DFT results

Crystal	Symmetry	Method	Result
F2H2MgO4S	Pnma	HSE06+D3	magnetic moment 0.0 μ_B/atom
Bi2O5Se	Cm	r2SCAN+rVV10	magnetic moment 0.0 μ_B/atom
Au2Hg3S4	Pban	DFT-r2SCAN	mass density 7.88 g/cm3; atomization energy per atom 2.39 eV/atom
Cl4La3O4Sb	Pmm2	DFT-HSE06	computed Eg 4.8 eV